- cobalt at the Σ5 [001](210) symmetrical tilt grain boundary in fcc copper, taking the place of copper atoms, 3.5 solute atoms per square nanometre: r2SCAN + Landauer transport (remark: this method missed its lab check on pure metals' clean boundaries; the solute hardly binds there; the solute's site lies off the boundary plane; the functionals differ widely on the added resistance; what a magnetic solute adds depends strongly on the functional; may not be converged) spin-resolved specific resistance (spin up) 0.297 fΩ m², spin-down specific resistance 0.554 fΩ m²